Computed values

ordered MnGa0.5Al0.5As2O8 (P-1) | DFT-HSE06 | volume per atom 12 Å³ per atom
La2PdSiO6 (P212121) | DFT-r2SCAN | volume per atom 14 Å³ per atom
BeZnSe2 (Pca21) | r2SCAN+rVV10 | volume per atom 20 Å³ per atom
TeSeO6 (R-3) | r2SCAN+rVV10 | volume per atom 10 Å³ per atom